Computed values

According to PBEsol on HSE06 geometries, Hf on La's site next to a vacancy of La in hexagonal La2O3 (space group P-3m1) (charge -1, spin 1/2, about C1 symmetry, nucleus: La with 8 O at 2.38 to 2.89 Å, 2.79 Å from the atom with the most spin) (remark: this charge is never the stable one; not fully relaxed; the isotropic part lacks core polarization) has a ¹³⁹La isotropic hyperfine coupling constant of -15.1 MHz and an anisotropic ¹³⁹La hyperfine coupling constant b (A∥ = a + 2b) of -0.84 MHz.